DFT (r2SCAN) predicts that a H interstitial in orthorhombic Ta2YN4 (#63) has a binding energy of a single interstitial H atom of -0.80 eV, an excess volume of the cell with one added H atom over the pristine cell of 2.7 Å³ and a net cell magnetic moment change ΔM for one added H atom of 0.00 μ_B.
DFT (r2SCAN) predicts that monoclinic AlMgSiN3 (#9) has an incompressibility of 191 GPa.
DFT-PBEsol gives Nb2Co3Si (P63/mmc) (compare: elements) a PBEsol equilibrium volume of 12.42 Å^3/atom, an energy of formation ΔEf (GGA-PBEsol) of -0.528 eV/atom and a maximum atomic moment m_max at the PBEsol level of 0.00 μ_B.
DFT (r2SCAN) gives orthorhombic Fe2ThSiC (#63) a heat of formation of -0.43 eV/atom.
DFT (r2SCAN) predicts that orthorhombic RhNiAs (#62) has an incompressibility of 203 GPa.
DFT (r2SCAN) gives orthorhombic RuV2Ge (#40) a heat of formation of -0.44 eV/atom.
DFT (r2SCAN) predicts that tetragonal In4La3Ge(101) (#140) has a r²SCAN adsorption energy E_ads of molecularly adsorbed NH3 of -0.92 eV.
r2SCAN+U predicts that triclinic Mn3Li2F8 (#2) has a largest atomic magnetic moment of 4.22 μ_B, a spontaneous magnetization of 0.38 T and an E(lowest non-FM order) − E(FM) of -14 meV per magnetic atom.
r2SCAN+rVV10 gives trigonal NiSrTeO6 (#149) a density of 5.23 g/cm3, a decomposition energy (negative if stable) of -45 meV/atom and a cohesion energy of 4.65 eV/atom.
r2SCAN+rVV10 gives monoclinic GdLi3Br6 (#5) a heat of formation of -1.87 eV/atom.
r2SCAN+rVV10 predicts that cubic TlCdEu2 (#225) has a total magnetic moment per atom of 0.00 μB/atom.
hybrid DFT (HSE06) predicts that monoclinic LaTlP2S6 (#14) has a computed band gap of 3.63 eV.
RPBE gives TaNb2W8 (C2/m) (remark: +2.37 eV and +2.90 eV on other faces) a RPBE adsorption energy of C relative to that of O of 2.37 eV.
DFT (r2SCAN) gives orthorhombic GaZnAgTe3(310) (#20) an ionisation energy of 5.30 eV.
rev-vdW-DF2 predicts that tetragonal Ta3Te (#129) has an average volume per atom of 20.6 Å^3/atom.
HSE06 with spin-orbit coupling where it matters, averaged at 300 K, over all directions predicts that monoclinic Al2Ag2Te3S (#5) has an average hole effective mass (HSE06) of 0.53 m_0.
r2SCAN+rVV10 predicts that CaCuZn3 (Cmcm) has a heat of formation of -0.19 eV/atom.
r2SCAN+U+rVV10 gives tetragonal NiRb2O2 (#139) an incompressibility of 33 GPa.
DFT (r2SCAN) gives monoclinic Ga3InSe4 (#6) a density of 4.94 g/cm3, a decomposition energy (negative if stable) of 18 meV/atom and a cohesion energy of 3.30 eV/atom.
DFT (r2SCAN) predicts that orthorhombic InZnAsSe(102) (#24) has an ionisation energy of 5.46 eV.
the study of adsorption in the RPA (on RPBE's orbitals and structures) predicts that monoclinic Pt2Ca2Sb(11-1) (#15) has an energy of on-top H relative to its most favourable other adsorption site in the random phase approximation of -0.03 eV.
hybrid DFT (HSE06) gives Na4(AsO4)(OH) (Pnma) a computed direct band gap of 5.55 eV.
PBE0 predicts that triclinic MnZr7P16O56 (#2) has an average volume per atom of 14.4 Å^3/atom.
DFT (r2SCAN) gives the (11-20) surface of Ti3NbAl2 (P-3m1) a work function of 4.50 eV.